DFT results

| formula | space group | method | volumetric mass density [g/cm3] | formation energy with respect to competing phases [meV/atom] | atomization energy per atom [eV per atom] | expt. |
|---|---|---|---|---|---|---|
| orthorhombic Bi2O9SrTa2 | No. 36 | r2SCAN | 8.66 | -19 | 5.99 | density 8.785 g/cm³ (orthorhombic layered perovskite, theoretical density from lattice constants) |